DFT results

crystal; system; method; remark; min E_seg vs. substitutional solute in bulk Mo (E_seg < 0: segregation favored) [eV]
Ru at the Σ7 (321)/[-111] symmetric tilt GB in bcc Mo; 1 solute atom per 0.93 nm²; r²SCAN; this method missed its lab check; -0.98